Calculated properties

Zr₄Al₃ (space group #191), one excess Zr atom, on an Al site, having kicked out the Al atom by RPBE + defect scattering theory (remark: not checked against measurements; less reliable, as a host atom has left its site) => orientationally averaged specific residual resistivity (dilute limit) 89.9 μΩ cm per at.%
antipolar orthorhombic (Pbca) HfO2 with Gd on 6.25% of the cation sites and compensating vacancies on 1.56% of the O sites, clamped to the polar phase's (111) plane at +3% biaxial strain, in its own lowest orientation, one quasi-random Hf30Gd2O63 cell by DFT-PBEsol (remark: not checked against measurements; 4f levels left out) => theoretical energy gap (counting any defect levels) 4.0 eV
amorphous InGaZnO4 with 6.9 OH per nm², band of the symmetric Mo-O stretch of O bonded to Mo (one mode per cell) at the reacting site before the step O-H* + O-MoO2Cl* → (O)2MoO2* + HCl (earlier: MoO2Cl2 binds at O-H and loses Cl as HCl), 1.2 nm² cell by DFT-PBEsol (remark: not checked against measurements; one small patch, and a learned potential made the glass; rough, from few k-points) => integrated IR absorption intensity per cell, summed over both in-plane polarisations 27 km/mol
nonpolar o-phase (Pbcn) Hf₀.₅Zr₀.₅O₂ (111) film with 5 layers of metal ions and vacuum on both sides, orientation referred to a 4.9 Å × 5.7 Å × 5.2 Å cell, cation planes alternately Hf and Zr, 2 surface O per 48 Å² on each face replaced with 2 F apiece by r2SCAN+rVV10 (remark: not checked against measurements) => mean bond length of F bound to 1 cation (at the face with the higher vacuum level) 1.90 Å, mean Bader charge of F bound to 1 cation (at the face with the higher vacuum level) -0.68 e, mean cation–F bond length for 2-coordinate F on the higher-vacuum-level side 2.12 Å, average Bader charge of F bonded to 2 cations at the surface with the higher vacuum level -0.76 e, mean cation–O bond length for 2-coordinate O on the higher-vacuum-level side 1.97 Å, average Bader charge of O bonded to 2 cations at the surface with the higher vacuum level -1.25 e
amorphous SiO₂ surface with 4.1 OH nm⁻², etch step (*O)2Si(OH)2 + H2O(g) + H2O(g) → (*O)Si(OH)3 + *OH + H2O(g) (H2O breaking the Si-O back bond, with a second H2O as the proton's relay), Si site with initial Si–O bond lengths of 1.60, 1.63, 1.64 and 1.64 Å, cell area 1.45 nm² by ωB97M-V//r2SCAN+rVV10 (remark: not checked against measurements; one patch of a glass that a learned potential made; one site of one small amorphous model; the surface is metastable, as it has a lower form) => E_rxn, isolated reactants to isolated products -0.18 eV, ΔE_rxn (separated reactants → separated products, most favourable site found) -0.44 eV, reaction energy with products still adsorbed, relative to the separated reactants -0.85 eV
gaseous CuF2, name: copper difluoride by binary-encounter-Bethe (BEB) theory on G0W0 levels//ωB97X-D3(BJ) (remark: not checked against measurements) => electron-impact TICS at 15 eV 0.118 Å², electron-impact TICS at 20 eV 1.04 Å², electron-impact TICS at 30 eV 2.64 Å², electron-impact TICS at 50 eV 4.37 Å², electron-impact TICS at 70 eV 5.15 Å², electron-impact TICS at 100 eV 5.59 Å²
substitutional Zn on the Ta site in amorphous Ru₃₇Ta₃₇N₂₆, average over sites by RPBE on r2SCAN geometries (remark: not checked against measurements; a learned potential made the glass; only 2 sites gave a value) => ΔE_sub, reference: bulk Zn, bulk Ta 1.76 eV
non-crystalline Ga-Zn oxide of metal composition Ga:Zn = 2:1, Ga atom (with a share of the trapped electrons; neighbours O at 1.86, 1.88 and 1.96 Å; nearest metal Ga at 2.46 Å; 1.48 Å from the defect) at an O vacancy (charge 0; the missing O was bonded to 3 Ga; nearest metals Ga at 1.5 Å, Ga at 1.9 Å, Ga at 2.2 Å, Ga at 3.1 Å and Zn at 3.4 Å) by r2SCAN ΔSCF (remark: not checked against measurements; a learned potential made the glass; includes a lasting rearrangement of the glass) => gallium 2p core-level binding energy minus its mean value in the film without defects -0.38 eV
Rh(110)/m-Hf₀.₅Zr₀.₅O₂(001) (P21/c)/Rh(110) capacitor under short-circuit boundary conditions, 8 cation planes thick, ordered alloy, clamped to the polar phase's lattice, twofold axis a along the polar phase's long axis, fcc Rh strained to fit the film, abrupt single-domain model, at the narrower of its two interfaces by r2SCAN+rVV10 (remark: not checked against measurements) => vertical distance between the outermost film cations and the electrode's surface plane 2.60 Å, intralayer buckling of the electrode's 1st layer 0.22 Å, Bader charge per unit area of the electrode half nearer the interface 0.03 e/nm², mean O Bader charge (outermost O sites of the film) -1.20 e, z(outermost O) − z(outermost cations) in the film (z pointing outward) 1.16 Å
bare W(110) surface, reaction Me* → CH2* + H* (ligand's decomposition on a metal; following CH4 → Me* + H), 1.13 nm² supercell by RPBE//r2SCAN+rVV10 => activation energy barrier (Ea) 0.60 eV, reverse reaction barrier 0.85 eV
H-terminated Ge(111), reaction SiH3CH3(g) + H* → SiH2CH3* + H2(g) (exchange with a surface group; the two bonds swap partners) at a surface Ge atom, 1.25 nm² supercell by transition-state theory on RPBE//r2SCAN+rVV10 (remark: not checked against measurements) => log rate (base 10, s⁻¹ per free site) with the gas at 1 Torr as the initial state, at 300 °C -19.6, log rate (base 10, s⁻¹ per free site) with the gas at 1 Torr as the initial state, at 400 °C -16.3, log rate (base 10, s⁻¹ per free site) with the gas at 1 Torr as the initial state, at 500 °C -13.8
the gas-phase ligand exchange SiH(OCH3)3 + SiH4 → SiH2(OCH3)2 + SiH3OCH3 by PBE0-D3(BJ)//ωB97X-D3(BJ) (remark: not checked against measurements) => reaction enthalpy ΔHr (298 K) 35.5 kJ mol⁻¹
interstitial H in amorphous In2O3 (in cells of 150 atoms) by HISS (remark: a learned potential made the glass; leaves out levels buried in the valence band) => standard deviation over sites of the occupied Kohn-Sham level of H, charge -1 0.21 eV
aqueous-phase Si–N bond cleavage by H2O in the silicon nitride model cluster Si(OH)₃-NHSiH₃, competing associative path, not the lowest found, 2 extra explicit waters, pure water by r2SCAN-D4/SMD//B3LYP-D4 (remark: this method missed its lab check; ωB97M-V's Si-N barriers are far below those from measured etch rates) => Gibbs free energy barrier at 25 °C (largest rise from the reactants or any preceding minimum) 88.4 kJ mol⁻¹
substitutional Pt on the Ti site in amorphous TiB₂, average over sites by RPBE on r2SCAN geometries (remark: not checked against measurements; a learned potential made the glass) => ΔE_sub, reference: bulk Pt, bulk Ti 1.50 eV
SiF₂I* → SiF₂* + I* on Si/Ti-terminated Ti₅Si₃(0001) by harmonic transition-state theory on RPBE//rev-vdW-DF2 (remark: the program warned about an electronic state; the barrier may be far too high, as the top wasn't joined to the reactant; no saddle, as the path falls straight to the products) => base-10 logarithm of the forward reaction rate constant in s⁻¹ at 200 °C 5.0, base-10 logarithm of the forward reaction rate constant in s⁻¹ at 300 °C 6.3, base-10 logarithm of the forward reaction rate constant in s⁻¹ at 400 °C 7.1, log₁₀(k_−1/s⁻¹), reverse step, per site with θ = 1 for each reacting adsorbate, T = 300 °C -2.7
the reaction Co(tmeda)Cl* + Al(C2H5)3Cl* → Co(tmeda)(C2H5)Cl* + Al(C2H5)2Cl* on Al/Co-terminated CoAl(110), tmeda: tetramethylethylenediamine by optB88-vdW//rev-vdW-DF2 (remark: the same calculation in rev-vdW-DF2 missed its lab check; the program warned about an electronic state; only an estimate, as no saddle converged) => barrier height from the separately adsorbed reactants 1.93 eV
monoclinic HfO₂, lutetium substituting for hafnium next to tungsten substituting for hafnium, charge -1, spin 1, about C1 symmetry, nucleus: W with 7 O at 1.99 to 2.19 Å, part of the defect and with the most spin by DFT-HSE06 (remark: transition-metal guests' couplings missed their lab check; much of the isotropic part may be the PAW potential's error; the PAW potential made test molecules' isotropic parts too large; the orbital term is left out, and may be large; the isotropic part lacks core polarization; in a test radical the isotropic part was over 25% off the all-electron value) => smallest-magnitude principal value of A(¹⁸³W) -159 MHz, ¹⁸³W hyperfine tensor principal value of intermediate magnitude -179 MHz, largest-magnitude ¹⁸³W HFC principal component -199 MHz
interstitial H near the interface of amorphous Al2O3 on β-Ga2O3(-201), 0.2 Å into the β-Ga2O3 from interface 1, bonded to 1 O at charge +1, bonded to 3 Al at charge -1 by TASK (remark: one site in one model; shallow levels aren't counted; includes a wider rearrangement of the stack) => equilibrium charge state for EF at EV of β-Ga₂O₃ 1 e, preferred charge state for Fermi level at CBM (β-Ga₂O₃) -1 e
(La_Hf, V_O) defect pair at the 180° domain wall parallel to (100) in the polar orthorhombic Pca2₁ phase of HfO₂, tetragonal sense reversed at the wall, polar layers in step, q = +1, defect at (0, 0, 0) and (-0.25, -0.25, 0.25) of the non-polar parent cell, 3-fold O, 51 Å²/defect of wall, moving wall with O passing the cation plane by HSE06 on r2SCAN+rVV10 geometries (remark: not checked against measurements) => total barrier to moving the same area of domain wall with no defect present 0.097 eV
bare GaN(101̄0) surface, ordered monolayer of the amine C12H27N (R-NH2 → RNH2*, R = dodecyl), grafting density 4.06 molecules/nm², 2 per simulation cell by rev-vdW-DF2 (remark: this kind of calculation missed its lab check; protons moved, so the layer isn't quite the equation's product) => film thickness from the topmost atom of the uncoated substrate to the topmost atom of the monolayer, ignoring hydrogen 12.3 Å
WBr₅ adsorbed on the silicon-terminated (112) face of tetragonal WSi₂ already covered with 5.6 iodine atoms per square nanometer, supercell area of 1.24 nm² by rev-vdW-DF2 (remark: the surface itself rearranges; the layer has a lower arrangement that the search missed; may include a further rebuilding of the surface) => Bader charge on the adsorbate (net) -0.10 e, adsorption-induced work function change 0.17 eV, highest harmonic vibrational frequency of the adsorbate 274 cm⁻¹
hydroxylated monoclinic ZrO2(-111), with 4.5 bridging OH per nm², band of the Hf-O stretch of O bonded to Hf and Zr (one mode per cell) at the reacting site before the step O-HfCl3* + H2O → O-HfCl2(OH)* + HCl (earlier: HfCl4 binds at O-H and loses Cl as HCl), 1.3 nm² cell by DFT-PBEsol (remark: not checked against measurements) => per-cell infrared absorption intensity for light polarized normal to the surface 58 km/mol
2H-WS2 (space group P63/mmc), C on S's site next to Mo on W's site, 2H polytype, at the measured lattice, charge 0, Cs symmetry, local vibrational mode: the 2nd highest of 5 by RPBE => harmonic wavenumber ν̃ 633 cm⁻¹